A zirconium-on-platinum substitution in N2 Pt1 [Pa-3, cubic] (site fraction 1/8) was studied in DFT-HSE06 (remark: doubtful: it includes the strain energy of another functional's geometry), where its energy of substitution equals -2.09 eV.

Within DFT-HSE06, an iron-on-ruthenium substitution in Al6 Ru1 [Cmcm, orthorhombic] (site fraction 1/4) is found to have an energy of substitution of 2.75 eV.

Within DFT (LDA), Na substituting for Ca (site 1 of 2) in Ca2Al3Si4 [P21] (1 in 8) (remark: doubtful: it includes the strain energy of another functional's geometry) is found to have an energy of substitution of 1.25 eV.

In substituting for Pd (next to 8 Zr) in HfZr3Pd2 [P4mm] (1 in 8) was studied in DFT-r2SCAN, where its energy of substitution equals 1.04 eV.

K substituting for Cs in CsRb3Cu2P2 [Pm] (1 in 4) was studied in rev-vdW-DF2 (remark: doubtful: it includes the strain energy of another functional's geometry), where its energy of substitution equals -0.06 eV.

Within vdW-DF, a lead-on-germanium substitution in Cs2 Ge1 Sb2 [C2/c, monoclinic] (site fraction 1/6) (remark: doubtful: it includes the strain energy of another functional's geometry) is found to have an energy of substitution of 0.30 eV.

S substituting for O (site 3 of 3) in KFeTi2O6 [C2/c] (1 in 24) was studied in DFT-HSE06 (remark: not the ground state), where its energy of substitution equals 2.88 eV.

Within PET-MAD-S 1.6 (machine-learned potential), Tl substituting for Al in Sc2AlSi2 [P4/mbm] (1 in 6) is found to have an energy of substitution of 1.34 eV.